Simulation summary

We ran LDA on Pb substituting for Ga in In2GaAlP4 (space group P3m1) (1 in 4) (remark: doubtful) and found that its total spin magnetic moment of the cell is 0.004 Bohr magnetons and its largest local magnetic moment (spin contribution) is 0.002 Bohr magnetons.
When HfTiO4 (space group P2/c) is calculated with PBEsol, the mean atomic volume is 12.6 A^3/atom.